HgBiSbS4 (space group #12) / r²SCAN+rVV10 / Sb NQCC (absolute value) 293 MHz / frequency of the uppermost Sb NQR line 87.8 MHz